Calculated properties

Within r²SCAN+rVV10, a surface Hf atom (bonded to 6 O, and to O of the adsorbate; 1.8 Å below the adsorbate-free surface's top heavy atom) beside intact adsorbed SiMe3(OH) on hydroxylated monoclinic HfO₂(1̄11) surface (2.3 terminal OH/nm², 2.3 bridging OH/nm²) (coverage 0.76 × 10¹⁴ cm⁻²) is found to have a shortest Hf–O bond length of 2.07 Å, a maximum Hf–O bond length of 2.26 Å and a length of the Hf-O bond to the adsorbed species of 2.26 Å.